We ran OFR2 on the Nb-V-Ru compound Nb$_2$V$_3$Ru (space group Cmmm, no. 65) (remark: doubtful: it includes the strain energy of another functional's geometry) and found that its excess enthalpy over a mechanical mixture of Cmmm Nb$_5$Ru and Cmmm V$_5$Ru is 54.86 meV atom⁻¹. We ran OFR2 on the Nb-V-Ru compound Nb$_4$VRu (space group Cmmm, no. 65) (remark: doubtful: it includes the strain energy of another functional's geometry) and found that its excess enthalpy over a mechanical mixture of Cmmm Nb$_5$Ru and Cmmm V$_5$Ru is 42.22 meV atom⁻¹.